First-principles data

## YLu (space group P-6m2), 3 + 3 superlattice
DFT-r2SCAN results
formation energy: 0.01 eV/atom

## NbRu2Ti (space group P4/mmm, no. 123)
DFT-r2SCAN results
formation energy: -0.53 eV/atom

## Mo2W2Ir2PtAg (space group Pm, no. 6), 2:2 superlattice
SevenNet-0 (machine-learned potential) results
volume: 15.5 Å³/atom

## Hf2GaC (space group R3m, no. 160)
optB88-vdW results
remark: doubtful: it includes the strain energy of another functional's geometry
formation energy: -0.88 eV/atom